First-principles data

| Crystal | Symmetry | Theory | Energy separation between the two highest valence bands [eV] |
|---|---|---|---|
| AgAsO2 | C2 | r2SCAN meta-GGA | 0.52 |
| CsCaYCl₆ | P312, No. 149 | r2SCAN+rVV10 | 0.00 |